With r2SCAN with half a core hole, we obtain for an O atom (neighbours Ga at 1.88 Å (which has 5 O), In at 2.07 Å (5 O), In at 2.22 Å (6 O); 3.53 Å from the defect) at an O vacancy (charge +2; the missing O was bonded to 2 In and 1 Ga; nearest metals Ga at 2.6 Å, In at 2.6 Å, In at 2.8 Å, In at 3.2 Å and In at 3.4 Å) in amorphous In-Ga oxide (In:Ga = 2:1) (1 eV broadening, energy scale calibrated to ZnO's measured peak) (remark: not checked against measurements; a learned potential made the glass; includes a lasting rearrangement of the glass) an O K-edge σ_abs at peak 1 of 4 of 1.13 Mb, a peak absorption cross section at the oxygen K edge (2nd peak out of 4) of 0.76 Mb, a σ_abs at the 3rd of 4 O K-edge peaks of 0.78 Mb and a σ_abs at the 4th of 4 O K-edge maxima of 0.49 Mb. Calculations on an O atom (neighbours Ga at 1.78 Å (which has 3 O), Zn at 1.94 Å (4 O), Zn at 2.05 Å (4 O); 2.56 Å from the defect) at an O vacancy (charge +2; the missing O was bonded to 1 Ga and 2 Zn; nearest metals Zn at 2.1 Å, Zn at 2.1 Å, Ga at 2.5 Å, Zn at 2.9 Å and Zn at 3.3 Å) in amorphous gallium-zinc oxide (1:2 Ga:Zn) (smeared by 1 eV, energy axis anchored to the peak position measured for ZnO) with r2SCAN with half a core hole (remark: not checked against measurements; a learned potential made the glass; includes a lasting rearrangement of the glass) yield an O K-edge σ_abs at peak 1 of 4 of 1.04 Mb, a peak absorption cross section at the oxygen K edge (2nd peak out of 4) of 0.93 Mb, a σ_abs at the 3rd of 4 O K-edge peaks of 0.80 Mb and a σ_abs at the 4th of 4 O K-edge maxima of 0.52 Mb. With r2SCAN with a full core hole, we obtain for an O atom (of a hydroxyl; neighbours Ga at 1.95 Å (which has 5 O), Zn at 2.10 Å (4 O), Zn at 2.10 Å (5 O); H at 1.000 Å; 1.0 Å from the defect) at interstitial H (charge +1; as a hydroxyl; nearest metals Ga at 2.4 Å, Zn at 2.5 Å, Zn at 2.5 Å, Ga at 2.7 Å and Ga at 2.8 Å) in amorphous gallium-zinc oxide (2:1 Ga:Zn) (smeared by 1 eV, energy axis anchored to the peak position measured for ZnO) (remark: not checked against measurements; a learned potential made the glass) a height of the only peak in the O K-edge absorption cross-section of 1.68 Mb. With r2SCAN with half a core hole, we obtain for an O atom (neighbours In at 2.06 Å (which has 5 O), In at 2.17 Å (6 O), In at 2.25 Å (6 O), In at 2.30 Å (5 O)) in amorphous indium-zinc oxide (2:1 In:Zn) (quenched sample no. 7, free of defects, convolved with a 1 eV broadening function, energies calibrated on the observed peak of ZnO) (remark: not checked against measurements; a learned potential made the glass) an O K-edge σ_abs at peak 1 of 4 of 1.45 Mb, a peak absorption cross section at the oxygen K edge (2nd peak out of 4) of 0.77 Mb, a σ_abs at the 3rd of 4 O K-edge peaks of 0.68 Mb and a σ_abs at the 4th of 4 O K-edge maxima of 0.51 Mb. With r2SCAN with half a core hole, we obtain for an O atom (of a hydroxyl; neighbours In at 2.13 Å (which has 5 O), In at 2.14 Å (6 O); H at 0.965 Å; 0.96 Å from the defect) at interstitial H (charge +1; as a hydroxyl; nearest metals In at 2.6 Å, In at 2.7 Å, Zn at 3.0 Å, Zn at 3.6 Å and Zn at 3.8 Å) in low-density a-InGaZnO₄ model with ρ = 4.75 g·cm⁻³ (smeared by 1 eV, energy axis anchored to the peak position measured for ZnO) (remark: not checked against measurements; a learned potential made the glass) an O K-edge σ_abs at peak 1 of 4 of 1.22 Mb, a peak absorption cross section at the oxygen K edge (2nd peak out of 4) of 0.73 Mb, a σ_abs at the 3rd of 4 O K-edge peaks of 0.95 Mb and a σ_abs at the 4th of 4 O K-edge maxima of 0.57 Mb. With LAK with a full core hole on r2SCAN geometries, we obtain for an O atom (neighbours Ga at 1.84 Å (which has 4 O), Ga at 2.08 Å (6 O), In at 2.13 Å (4 O), In at 2.39 Å (6 O)) in amorphous In-Ga-Zn-O (In:Ga:Zn = 3:2:1) (quenched sample no. 5, free of defects, convolved with a 1 eV broadening function, energies calibrated on the observed peak of ZnO) (remark: not checked against measurements; a learned potential made the glass) an O K-edge σ_abs at peak 1 of 3 of 0.83 Mb, a peak absorption cross section at the oxygen K edge (2nd peak out of 3) of 1.14 Mb and a σ_abs at the 3rd of 3 O K-edge peaks of 0.92 Mb. With LAK with a full core hole on r2SCAN geometries, we obtain for an O atom (neighbours Ga at 1.88 Å (which has 4 O), Ga at 1.92 Å (5 O), Ga at 1.92 Å (5 O)) in amorphous indium-gallium oxide (1:5 In:Ga) (quenched sample no. 4, free of defects, convolved with a 1 eV broadening function, energies calibrated on the observed peak of ZnO) (remark: not checked against measurements; a learned potential made the glass) an O K-edge σ_abs at peak 1 of 3 of 1.17 Mb, a peak absorption cross section at the oxygen K edge (2nd peak out of 3) of 0.83 Mb and a σ_abs at the 3rd of 3 O K-edge peaks of 0.76 Mb. Calculations on an O atom (neighbours Zn at 2.00 Å (which has 5 O), Zn at 2.01 Å (4 O), In at 2.03 Å (4 O), Zn at 2.08 Å (4 O)) in amorphous In-Zn oxide (In:Zn = 1:5) (defect-free, quenched sample 6, 1 eV broadening, energy scale calibrated to ZnO's measured peak) with r2SCAN with half a core hole (remark: not checked against measurements; a learned potential made the glass) yield an O K-edge σ_abs at peak 1 of 3 of 0.95 Mb, a peak absorption cross section at the oxygen K edge (2nd peak out of 3) of 0.89 Mb and a σ_abs at the 3rd of 3 O K-edge peaks of 0.59 Mb. Calculations on an O atom (neighbours Ga at 1.79 Å (which has 4 O), Ga at 1.83 Å (4 O), In at 2.08 Å (5 O)) in amorphous indium-gallium oxide (1:2 In:Ga) (quenched sample no. 7, free of defects, convolved with a 1 eV broadening function, energies calibrated on the observed peak of ZnO) with r2SCAN with a full core hole (remark: not checked against measurements; a learned potential made the glass) yield an O K-edge σ_abs at peak 1 of 3 of 1.16 Mb, a peak absorption cross section at the oxygen K edge (2nd peak out of 3) of 0.91 Mb and a σ_abs at the 3rd of 3 O K-edge peaks of 0.43 Mb. Calculations on an O atom (neighbours Ga at 1.86 Å (which has 4 O), In at 2.23 Å (5 O), In at 2.26 Å (6 O), In at 2.59 Å (6 O); 2.4 Å from the defect) at an O vacancy (charge +2; the missing O was bonded to 3 In and 1 Ga; nearest metals In at 1.9 Å, In at 2.2 Å, Ga at 2.4 Å, In at 2.6 Å and In at 3.3 Å) in amorphous indium-gallium oxide (3:1 In:Ga) (smeared by 1 eV, energy axis anchored to the peak position measured for ZnO) with LAK with a full core hole on r2SCAN geometries (remark: not checked against measurements; a learned potential made the glass) yield an O K-edge σ_abs at peak 1 of 3 of 1.26 Mb, a peak absorption cross section at the oxygen K edge (2nd peak out of 3) of 0.73 Mb and a σ_abs at the 3rd of 3 O K-edge peaks of 0.35 Mb. Calculations on an O atom (neighbours Ga at 1.89 Å (which has 4 O), Ga at 1.92 Å (4 O), Ga at 1.97 Å (6 O), Zn at 2.07 Å (6 O)) in amorphous gallium-zinc oxide (5:1 Ga:Zn) (quenched sample no. 3, free of defects, convolved with a 1 eV broadening function, energies calibrated on the observed peak of ZnO) with r2SCAN with half a core hole (remark: not checked against measurements; a learned potential made the glass) yield an O K-edge σ_abs at peak 1 of 3 of 1.35 Mb, a peak absorption cross section at the oxygen K edge (2nd peak out of 3) of 1.16 Mb and a σ_abs at the 3rd of 3 O K-edge peaks of 0.73 Mb. Calculations on the mean spectrum of 8 random O atoms in amorphous indium-gallium oxide (1:1 In:Ga) (quenched sample no. 7, free of defects, convolved with a 1 eV broadening function, energies calibrated on the observed peak of ZnO) with r2SCAN with half a core hole (remark: not checked against measurements; a learned potential made the glass) yield an O K-edge σ_abs at peak 1 of 2 of 0.98 Mb and a peak absorption cross section at the oxygen K edge (2nd peak out of 2) of 0.91 Mb. Calculations on an O atom (neighbours Zn at 1.96 Å (which has 4 O), Zn at 2.00 Å (4 O), Zn at 2.01 Å (4 O), In at 2.37 Å (6 O)) in amorphous In-Zn oxide (In:Zn = 1:3) (defect-free, quenched sample 6, 1 eV broadening, energy scale calibrated to ZnO's measured peak) with r2SCAN with half a core hole (remark: not checked against measurements; a learned potential made the glass) yield an O K-edge σ_abs at peak 1 of 3 of 1.06 Mb, a peak absorption cross section at the oxygen K edge (2nd peak out of 3) of 1.11 Mb and a σ_abs at the 3rd of 3 O K-edge peaks of 0.56 Mb. With r2SCAN with a full core hole, we obtain for an O atom (neighbours Ga at 1.81 Å (which has 4 O), Ga at 1.84 Å (4 O), Ga at 2.03 Å (5 O)) in Ga₂O₃ with an amorphous structure (quenched sample no. 7, free of defects, convolved with a 1 eV broadening function, energies calibrated on the observed peak of ZnO) (remark: not checked against measurements; a learned potential made the glass) an O K-edge σ_abs at peak 1 of 3 of 1.01 Mb, a peak absorption cross section at the oxygen K edge (2nd peak out of 3) of 0.79 Mb and a σ_abs at the 3rd of 3 O K-edge peaks of 0.70 Mb. Calculations on an O atom (neighbours Ga at 1.82 Å (which has 4 O), Ga at 1.85 Å (4 O), Zn at 2.22 Å (5 O)) in amorphous In-Ga-Zn-O (In:Ga:Zn = 1:4:1) (quenched sample no. 5, free of defects, convolved with a 1 eV broadening function, energies calibrated on the observed peak of ZnO) with r2SCAN with half a core hole (remark: not checked against measurements; a learned potential made the glass) yield an O K-edge σ_abs at peak 1 of 2 of 1.56 Mb and a peak absorption cross section at the oxygen K edge (2nd peak out of 2) of 0.72 Mb. Calculations on an O atom (neighbours Zn at 1.92 Å (which has 4 O), Zn at 2.02 Å (4 O), In at 2.16 Å (5 O), Zn at 2.16 Å (4 O); 2.25 Å from the defect) at an O vacancy (charge 0; the missing O was bonded to 3 In and 1 Zn; nearest metals In at 1.9 Å, Zn at 2.3 Å, In at 2.4 Å, In at 2.5 Å and Zn at 2.8 Å) in amorphous In-Ga-Zn-O (In:Ga:Zn = 2:1:3) (smeared by 1 eV, energy axis anchored to the peak position measured for ZnO) with LAK with a full core hole on r2SCAN geometries (remark: not checked against measurements; a learned potential made the glass; it may ionize in a larger cell) yield an O K-edge σ_abs at peak 1 of 3 of 0.83 Mb, a peak absorption cross section at the oxygen K edge (2nd peak out of 3) of 0.76 Mb and a σ_abs at the 3rd of 3 O K-edge peaks of 0.95 Mb. With r2SCAN with a full core hole, we obtain for an O atom (neighbours Zn at 2.01 Å (which has 3 O), In at 2.12 Å (5 O), In at 2.15 Å (6 O), In at 2.30 Å (6 O); 2.71 Å from the defect) at an O vacancy (charge 0; the missing O was bonded to 2 In, 1 Ga and 1 Zn; nearest metals Zn at 1.6 Å, Ga at 1.7 Å, In at 2.4 Å, In at 2.6 Å and In at 3.5 Å) in amorphous In-Ga-Zn-O (In:Ga:Zn = 2:3:1) (smeared by 1 eV, energy axis anchored to the peak position measured for ZnO) (remark: not checked against measurements; a learned potential made the glass) an O K-edge σ_abs at peak 1 of 2 of 1.14 Mb and a peak absorption cross section at the oxygen K edge (2nd peak out of 2) of 0.77 Mb. Calculations on an O atom (neighbours Zn at 1.93 Å (which has 4 O), Zn at 1.95 Å (3 O), Ga at 1.96 Å (4 O), Zn at 1.97 Å (4 O); 2.86 Å from the defect) at an O vacancy (charge +2; the missing O was bonded to 4 Zn; nearest metals Zn at 2.4 Å, Zn at 2.5 Å, Zn at 2.5 Å, Zn at 2.7 Å and Zn at 3.6 Å) in amorphous Ga-Zn oxide (Ga:Zn = 1:5) (1 eV broadening, energy scale calibrated to ZnO's measured peak) with LAK with a full core hole on r2SCAN geometries (remark: not checked against measurements; a learned potential made the glass) yield an O K-edge σ_abs at peak 1 of 5 of 0.93 Mb, a peak absorption cross section at the oxygen K edge (2nd peak out of 5) of 1.08 Mb, a σ_abs at the 3rd of 5 O K-edge peaks of 0.92 Mb, a σ_abs at the 4th of 5 O K-edge maxima of 0.44 Mb and a σ_abs at the 5th of 5 O K-edge maxima of 0.50 Mb. With LAK with a full core hole on r2SCAN geometries, we obtain for an O atom (neighbours Ga at 1.86 Å (which has 4 O), Ga at 1.92 Å (4 O), Ga at 1.95 Å (3 O); 2.98 Å from the defect) at an O vacancy (charge 0; the missing O was bonded to 2 Ga and 1 Zn; nearest metals Ga at 1.6 Å, Ga at 1.7 Å, Zn at 1.8 Å, Ga at 3.7 Å and Zn at 3.9 Å) in amorphous In-Ga-Zn-O (In:Ga:Zn = 1:3:2) (smeared by 1 eV, energy axis anchored to the peak position measured for ZnO) (remark: not checked against measurements; a learned potential made the glass) an O K-edge σ_abs at peak 1 of 3 of 0.96 Mb, a peak absorption cross section at the oxygen K edge (2nd peak out of 3) of 1.00 Mb and a σ_abs at the 3rd of 3 O K-edge peaks of 0.39 Mb. With r2SCAN with a full core hole, we obtain for the mean spectrum of 8 random O atoms in amorphous In-Ga-Zn-O (In:Ga:Zn = 1:3:6) (quenched sample no. 7, free of defects, convolved with a 1 eV broadening function, energies calibrated on the observed peak of ZnO) (remark: not checked against measurements; a learned potential made the glass) a height of the only peak in the O K-edge absorption cross-section of 0.90 Mb. Calculations on an O atom (neighbours Ga at 1.84 Å (which has 4 O), In at 2.17 Å (6 O), In at 2.19 Å (6 O)) in amorphous In-Ga-Zn oxide (In:Ga:Zn = 3:1:1) (defect-free, quenched sample 8, 1 eV broadening, energy scale calibrated to ZnO's measured peak) with r2SCAN with half a core hole (remark: not checked against measurements; a learned potential made the glass) yield an O K-edge σ_abs at peak 1 of 2 of 1.15 Mb and a peak absorption cross section at the oxygen K edge (2nd peak out of 2) of 1.09 Mb. Calculations on an O atom (of a hydroxyl; neighbours Zn at 2.11 Å (which has 5 O), Zn at 2.13 Å (4 O), In at 2.32 Å (5 O); H at 0.989 Å; 0.99 Å from the defect) at interstitial H (charge +1; as a hydroxyl; nearest metals Zn at 2.4 Å, Zn at 2.5 Å, Zn at 2.6 Å, In at 2.7 Å and Zn at 3.0 Å) in amorphous In-Zn oxide (In:Zn = 1:2) (1 eV broadening, energy scale calibrated to ZnO's measured peak) with r2SCAN with half a core hole (remark: not checked against measurements; a learned potential made the glass) yield a height of the only peak in the O K-edge absorption cross-section of 1.93 Mb. With r2SCAN with a full core hole, we obtain for an O atom (of a hydroxyl; neighbours Zn at 2.02 Å (which has 4 O), In at 2.12 Å (5 O); H at 0.978 Å; 0.98 Å from the defect) at interstitial H (charge +1; as a hydroxyl; nearest metals Zn at 2.4 Å, In at 2.4 Å, Zn at 2.6 Å, Ga at 2.7 Å and Zn at 2.9 Å) in amorphous In-Ga-Zn-O (In:Ga:Zn = 2:2:1) (smeared by 1 eV, energy axis anchored to the peak position measured for ZnO) (remark: not checked against measurements; a learned potential made the glass) an O K-edge σ_abs at peak 1 of 2 of 1.28 Mb and a peak absorption cross section at the oxygen K edge (2nd peak out of 2) of 0.45 Mb. With r2SCAN with a full core hole, we obtain for an O atom (neighbours Zn at 1.94 Å (which has 4 O), Zn at 1.98 Å (4 O), Zn at 2.01 Å (4 O), Zn at 2.17 Å (5 O); 2.06 Å from the defect) at an O vacancy (charge +2; the missing O was bonded to 4 Zn; nearest metals Zn at 1.9 Å, Zn at 2.0 Å, Zn at 2.2 Å, Zn at 2.5 Å and Zn at 3.4 Å) in amorphous In-Ga-Zn oxide (In:Ga:Zn = 1:1:4) (1 eV broadening, energy scale calibrated to ZnO's measured peak) (remark: not checked against measurements; a learned potential made the glass; includes a lasting rearrangement of the glass) an O K-edge σ_abs at peak 1 of 2 of 1.09 Mb and a peak absorption cross section at the oxygen K edge (2nd peak out of 2) of 0.58 Mb.